Calculated properties

- [AsOCl(OH)]− in water, trigonal pyramidal, singlet: B3LYP-D4/C-PCM with 12 explicit outer waters mean bond length from As to Cl 2.458 Å, mean bond length from As to oxo 1.700 Å, mean bond length from As to hydroxide 1.807 Å, number of hydrogen bonds donated to the outer waters 1, number of hydrogen bonds accepted from the outer waters 4